## B₅P₂AsBi₂ [C2], under 10 GPa
r2SCAN results
computed bandgap energy: 1.04 eV

## Ba3SSe2 [P-3m1]
vdW-DF3-opt2 results
mh* (harmonic average over directions): 0.506 m_e

## Mo2Ru3Ni [P3m1]
HISS results
computed bandgap energy: 0.00 eV

## RhCuGa₂ [I4̄m2]
SCAN results
DOS near EF (about ±0.2 eV): 0.231 states/eV per atom
mean Fermi velocity ⟨vF⟩: 8.195 10⁵ m/s